First-principles data

PBEsol ΔSCF on r2SCAN+rVV10 geometries gives an N atom (in C12H29HfN3; bonded to 2 C and Hf; N-C 1.38 to 1.46 Å, N-Hf 2.10 Å) of the adsorbed product of the step O-Hf(NEt2)3* + H → O-Hf(NEt2)2(NEtCHMe)* + H2 (earlier: Hf(NEt2)4 binds at O-H and loses NEt2 as HNEt2) on α-cristobalite SiO2(101) with 4.9 single silanols per nm² (coverage 0.61 per nm²) (remark: its lab check passed, but had no case like this; the product may have lower forms) a core-level N 1s binding energy (from the vacuum level of the adsorbate-free surface, calibrated to one measured line) of 403.56 eV.
r2SCAN+rVV10 gives the reaction In-O + H2O → In-OH + H-O of one molecule with one In-O bond in amorphous In2O3 (at one 2.02 Å bond picked for a low transition state, with the attacked In bonded to 6 O, and the leaving O to 3 In at angles of 98° and 138° to the bond) (remark: this method missed its lab check on reaction energies; a learned potential made the glass; other bonds change too; the search is unsure in glasses with a metal; the attacked bond doesn't fully break) a free energy of reaction (each gas at 1 bar, 25 °C) of -0.15 eV, a free energy of reaction (each gas at 1 bar, 400 °C) of 0.54 eV and a free energy of reaction (each gas at 1 bar, 900 °C) of 1.42 eV.